Calculated properties

With DD-PBE0 on HSE06 geometries, we obtain for a vacancy of Zr in monoclinic ZrO2 (P21/c) (charge -3, spin 1/2, about C1 symmetry, nucleus: Zr with 7 O at 2.07 to 2.25 Å, 3.2 Å from the atom with the most spin) (remark: this charge is never the stable one) a quadrupole interaction constant eQV_zz/h for zirconium-91 of -20.0 MHz and a local spin population from Voronoi analysis of -0.003 electrons.